DFT results

| Formula | System | Theory | Remark | Result |
|---|---|---|---|---|
| loss of one I atom from adsorbed SiCl2I to the surface, forming SiCl2* and I*, on Si-terminated TaSi2(10-12) | - | optB88-vdW//rev-vdW-DF2 | the same calculation in rev-vdW-DF2 missed its lab check | activation energy from the adsorbed reactant 0.09 eV |
| aqueous-phase conversion of [In(H2O)6]³⁺ to [In(C5H7NO4)(H2O)3]⁺ by uptake of C5H7NO4²⁻ and loss of 3 H2O | ligand, in any protonation state: L-glutamate | ωB97M-V/SMD//B3LYP-D4 with no outer waters | this method missed its lab check; the method's mean absolute error on like measurements is 8.1 log units | log stability constant (log₁₀ K) at 25 °C 29.0; standard free energy of reaction (ΔG°_r, 25 °C) -165.6 kJ mol⁻¹ |